Computed values

- purple plague (AuAl<sub>2</sub>) (space group Fm-3m): DFT (PBE) (remark: without LO-TO splitting) top optical phonon 253 cm⁻¹
- intermetallic Ti<sub>5</sub>Co<sub>11</sub> (space group P4mm): DFT (PBEsol) energy of formation -0.2 eV per atom
- intermetallic CrCoSn<sub>2</sub> (space group P2/m): MACE-MPA-0 (machine-learned potential) (remark: without LO-TO splitting) top optical phonon 227 cm⁻¹
- Pt<sub>3</sub>SSe<sub>2</sub>Te<sub>3</sub>, 2D form: rev-vdW-DF2 (remark: doubtful) density of states within about 0.2 eV of the Fermi level 0.258 states/eV per atom